Crystal  Symmetry  Case  Method  Remark  Result
SrPdRhGe2 (strontium palladium rhodium germanide)  I-4m2, No. 119  -  r2SCAN+rVV10  -  D(E) averaged from about 0.4 eV below to about 0.4 eV above EF 0.573 states/eV per atom
BaIn4Sb2 (barium indium antimonide)  C2/m, No. 12  (010) slab, film 12.7 angstroms in thickness  DFT-PBEsol  -  work function Φ 3.82 eV
rock salt TiC  Fm-3m, No. 225  Gd_Ti defect, 1/16 substitution  DFT (r2SCAN)  -  D(E) averaged from about 0.4 eV below to about 0.4 eV above EF 0.157 states/eV per atom; spin polarization ratio near the Fermi energy 0.92 %; total spin magnetic moment of the cell 6.87 μB; maximum site-projected spin moment 6.841 μB
intermetallic SrY2Al9  R-3m, No. 166  neutral Y_i defect, 48 atoms per supercell  MS-PBEl  -  D(E) averaged from about 0.4 eV below to about 0.4 eV above EF 0.450 states/eV per atom
Ba2Si (barium silicide)  Pnma, No. 62  (001) slab, film 10.0 angstroms in thickness  hybrid DFT (HSE06)  -  calculated band gap 0.35 eV
BaSr2Sc2O6 (barium strontium scandium oxide)  I4/mmm, No. 139  Ca_Sr defect, 1/6 substitution  hybrid DFT (HSE06)  -  calculated max. energy gap near EF 3.401 eV; calculated occupied-unoccupied gap 3.401 eV
intermetallic ZrPtGa2  Pnma, No. 62  (001) slab, film 4.9 angstroms in thickness  r2SCAN+SOC  -  D(E) averaged from about 0.2 eV below to about 0.2 eV above EF 0.505 states/eV per atom
ZrIrP  P31m  Ru substituting for Ir, 1 in 9  DFT-PBEsol  -  energy of substitution -0.16 eV
HgTlCl  -  (100) film, about 9 Å thick (on the ordered crystal's own axes), with I for the outermost Cl  DFT (r2SCAN)  -  electron affinity 3.80 eV
wadsleyite (Mg2SiO4)  Imma, No. 74  Mn_Si defect, 1/8 substitution  hybrid DFT (HSE06)  -  energy of substitution 5.20 eV
Rb2TaF2Br4  C2/m, No. 12  -  hybrid DFT (HSE06)  doubtful: it includes the strain energy of another functional's geometry  E_f -2.04 eV/atom
GeSi7C7Sn  R3m, No. 160  As_C defect (site 4 of 7), 14.3% As doping  DFT-PBEsol  -  D(E) averaged from about 0.4 eV below to about 0.4 eV above EF 0.183 states/eV per atom